DFT results

crystal	space group	case	method	result
La<sub>3</sub>SnO<sub>3</sub>	P-1, triclinic	S substituting for O (S<sub>O</sub>) (site 3 of 3), sublattice concentration 1/12	PBEsol	ΔE<sub>sub</sub> 2.49 eV
Hf<sub>6</sub>CuAs<sub>2</sub>	P-62m, hexagonal	(10-10) surface plane, slab thickness = 12.7 Å	PET-OMat-S (machine-learned potential)	surface energy per unit area 1.60 J m⁻²